{"formula": "rhombohedral FeLa2LiO6", "sg": "R-3", "xc": "LDA+U", "remark": "not the ground state", "atomic volume [A^3/atom]": 11}
{"formula": "orthorhombic Al5AsP2Sb2", "sg": "Imm2", "case": "at a pressure of 3 GPa", "xc": "TASK", "hole eff. mass (directional harmonic avg.) [m_e]": 0.301}
{"formula": "Zr2AuIn3", "sg": "R-3m", "xc": "vdW-DF-cx", "atomic volume [A^3/atom]": 21}
{"formula": "CrV2WN4", "sg": "P3m1", "case": "P3m1 order with 14% unlike pairs", "xc": "r2SCAN meta-GGA", "atomic volume [A^3/atom]": 9}